Computed values

Q: What does PET-OMAD-S+D3(BJ) (machine-learned potential) give for InS (P6_3/mmc) (keeping the InSe lattice)?
A: The lowest optical phonon frequency at Γ (imaginary shown as negative) is 17.45 cm^-1.

Task: estimate the MACE-MPA-0 (machine-learned potential) result for SiGe7 (P-43m) ((110) plane strained biaxially by +1%).
Answer: lowest optical phonon frequency at Γ (imaginary shown as negative) 80.71 cm^-1

Q: What does MACE-MPA-0 (machine-learned potential) give for SbP4TaO10 (Pc)?
A: The lowest optical phonon frequency at Γ (imaginary shown as negative) is 41.06 cm^-1.

Task: estimate the LDA result for YAlO3 (R-3c) (+1.5% biaxial strain in the (0001) plane).
Answer: lowest optical phonon frequency at Γ (imaginary shown as negative) 59.48 cm^-1

Task: estimate the PET-OMAD-S (machine-learned potential) result for an ultrathin sheet of SnSb2S2Te2 (in-plane εxx = εyy = -1%).
Answer: lowest optical phonon frequency at Γ (imaginary shown as negative) 24.94 cm^-1

Task: estimate the r²SCAN result for SrWO3 (Pm-3m).
Answer: lowest optical phonon frequency at Γ (imaginary shown as negative) 103.3 cm^-1

Task: estimate the GFN1-xTB (tight binding) result for CaF2-type NiSi2 ([001] axis strained by -4.5%, remaining dimensions unchanged).
Answer: lowest optical phonon frequency at Γ (imaginary shown as negative) 192.2 cm^-1

Q: What does GFN1-xTB (tight binding) give for B6N5Sb (Cm)?
A: The lowest optical phonon frequency at Γ (imaginary shown as negative) is 123.1 cm^-1.

Task: estimate the PBE result for SnSiGe2 (P3m1) ((0001) plane strained biaxially by +2%).
Answer: lowest optical phonon frequency at Γ (imaginary shown as negative) 51.26 cm^-1

Task: estimate the LDA result for rutile SnO2 (P42/mnm).
Answer: lowest optical phonon frequency at Γ (imaginary shown as negative) 106.0 cm^-1

Task: estimate the LDA result for 2H-WS2 (P6_3/mmc) ((0001) plane strained biaxially by +3%).
Answer: lowest optical phonon frequency at Γ (imaginary shown as negative) 26.50 cm^-1

Task: estimate the PET-OMat-S (machine-learned potential) result for W2MoO9 (Cmmm).
Answer: lowest optical phonon frequency at Γ (imaginary shown as negative) -326.1 cm^-1